Calculated properties

Hf3CoAu5 [R-3] by DFT-PBE → ΔHf -0.41 eV/atom
In2AlAs3 [I-4m2, No. 119] by PET-OMAD-S (machine-learned potential) (remark: without LO-TO splitting) → highest optical phonon frequency at Γ 338 1/cm
AgSbSeTe [P3m1, No. 156], biaxially strained by +2% in the (0001) plane, cell otherwise fixed by MACE-MPA-0 (machine-learned potential) (remark: without LO-TO splitting) → highest optical phonon frequency at Γ 133 1/cm
WMoCrN3 [R32] by HSE03 → largest atomic spin magnetic moment 2.595 μ_B